Ta adatom on a free-standing 1H-MoS<sub>2</sub> monolayer with two neighbouring V_S2 column vacancies, top and bottom S missing in each by rev-vdW-DF2 on r2SCAN+rVV10 geometries (remark: not checked against measurements; leaving the opening costs more) => activation energy for penetration of the sheet from the site where it lands 1.80 eV
single Ni atom on free-standing monolayer 1H-WS<sub>2</sub> with a single W vacancy by RPBE on r2SCAN+rVV10 geometries (remark: not checked against measurements; leaving the opening costs more) => activation energy for penetration of the sheet from the site where it lands 0.09 eV
single W atom on freestanding monolayer 1H-MoSe<sub>2</sub> with one Mo and its six coordinating Se atoms removed by RPBE on r2SCAN+rVV10 geometries (remark: not checked against measurements; the empty opening is metastable; leaving the opening costs more) => activation energy for penetration of the sheet from the site where it lands 1.00 eV, barrier to cross the sheet from its most stable binding site 0.97 eV
single In atom on S-deficient freestanding monolayer 1H-MoS<sub>2</sub>, one S atom removed from the top surface by HSE06+rVV10 on r2SCAN+rVV10 geometries (remark: not checked against measurements) => activation energy for passing through the sheet from above, starting from the landing site 6.42 eV, out-of-plane diffusion barrier across the sheet from the bottom side, from the landing site 5.95 eV
one Na atom on free-standing graphene with a trivacancy by RPBE on r2SCAN+rVV10 geometries (remark: not checked against measurements) => activation energy for penetration of the sheet from the site where it lands 2.36 eV
one Zn atom on free-standing monolayer h-BN with a single B vacancy by HSE06+rVV10 on r2SCAN+rVV10 geometries (remark: not checked against measurements; leaving the opening costs more) => activation energy for penetration of the sheet from the site where it lands 0.65 eV
Cs single atom on pristine 1H-phase TaS<sub>2</sub> monolayer, free-standing by r2SCAN+rVV10 on rev-vdW-DF2 geometries (remark: not checked against measurements; noisy, as this method makes the sheet falsely magnetic) => activation energy for penetration of the sheet from the site where it lands 13.02 eV
Pt single atom on pristine 1T-phase HfSe<sub>2</sub> monolayer, free-standing by r2SCAN+rVV10 (remark: not checked against measurements) => activation energy for penetration of the sheet from the site where it lands 1.37 eV